Calculated properties

PBE0-D3(BJ) on r2SCAN+rVV10 geometries gives the reaction Si-H + H2O → Si-OH + H2 of one molecule with one Si-H bond in a-SiCN:H (39 at.% H, Si36N22C28H54) (scission of one typical 1.49 Å bond, first shell of attacked Si: 1 H + 1 N + 2 C, of departing H: 1 Si) (remark: not checked against measurements; the glass is a bond-switching model) a reactant complex energy with respect to the isolated molecule and the empty glass of -0.64 eV.